Calculated properties

Task: estimate the HSE06 + SOC result for electrons in the conduction band of CaLa2S2F4 (I4/mmm).
Answer: 900 K Seebeck coefficient when doped to 1e+18 carriers per cubic centimeter -568 uV/K, 900 K Seebeck coefficient when doped to 1e+19 carriers per cubic centimeter -370 uV/K and 900 K Seebeck coefficient when doped to 1e+20 carriers per cubic centimeter -179 uV/K

Task: estimate the r²SCAN + SOC result for electrons in the conduction band of cubic CsLiMoO4.
Answer: 900 K Seebeck coefficient when doped to 1e+18 carriers per cubic centimeter -827 uV/K, 900 K Seebeck coefficient when doped to 1e+19 carriers per cubic centimeter -629 uV/K, 900 K Seebeck coefficient when doped to 1e+20 carriers per cubic centimeter -430 uV/K and 900 K Seebeck coefficient when doped to 1e+21 carriers per cubic centimeter -232 uV/K

Task: estimate the r²SCAN + SOC result for electrons in the conduction band of ordered Ba0.5Sr0.5AgSF (P4mm).
Answer: 900 K Seebeck coefficient when doped to 1e+18 carriers per cubic centimeter -527 uV/K, 900 K Seebeck coefficient when doped to 1e+19 carriers per cubic centimeter -331 uV/K and 900 K Seebeck coefficient when doped to 1e+20 carriers per cubic centimeter -152 uV/K

Task: estimate the r²SCAN + SOC result for holes in TiSn3O8 (Immm).
Answer: 900 K Seebeck coefficient when doped to 1e+18 carriers per cubic centimeter 707 uV/K, 900 K Seebeck coefficient when doped to 1e+19 carriers per cubic centimeter 509 uV/K, 900 K Seebeck coefficient when doped to 1e+20 carriers per cubic centimeter 313 uV/K and 900 K Seebeck coefficient when doped to 1e+21 carriers per cubic centimeter 140 uV/K

Q: What does HSE06 + SOC give for electrons in Mg3CdO4 (Pmmm)?
A: The 900 K Seebeck coefficient when doped to 1e+18 carriers per cubic centimeter is -488 uV/K, the 900 K Seebeck coefficient when doped to 1e+19 carriers per cubic centimeter is -293 uV/K and the 900 K Seebeck coefficient when doped to 1e+20 carriers per cubic centimeter is -121 uV/K.

Task: estimate the r²SCAN + SOC result for holes in Sr2CdUO6 (P21/c).
Answer: 900 K Seebeck coefficient when doped to 1e+18 carriers per cubic centimeter 795 uV/K, 900 K Seebeck coefficient when doped to 1e+19 carriers per cubic centimeter 596 uV/K, 900 K Seebeck coefficient when doped to 1e+20 carriers per cubic centimeter 398 uV/K and 900 K Seebeck coefficient when doped to 1e+21 carriers per cubic centimeter 201 uV/K

Q: What does r²SCAN + SOC give for holes in BaSeF6 (R-3m)?
A: The 900 K Seebeck coefficient when doped to 1e+18 carriers per cubic centimeter is 801 uV/K, the 900 K Seebeck coefficient when doped to 1e+19 carriers per cubic centimeter is 603 uV/K, the 900 K Seebeck coefficient when doped to 1e+20 carriers per cubic centimeter is 405 uV/K and the 900 K Seebeck coefficient when doped to 1e+21 carriers per cubic centimeter is 208 uV/K.

Q: What does HSE06 + SOC give for electrons in the conduction band of CsIOF4 (Pnma) (remark: The electrons are so heavy that they may hop rather than move in bands, which the calculation assumes)?
A: The 900 K Seebeck coefficient when doped to 1e+18 carriers per cubic centimeter is -774 uV/K, the 900 K Seebeck coefficient when doped to 1e+19 carriers per cubic centimeter is -576 uV/K, the 900 K Seebeck coefficient when doped to 1e+20 carriers per cubic centimeter is -377 uV/K and the 900 K Seebeck coefficient when doped to 1e+21 carriers per cubic centimeter is -173 uV/K.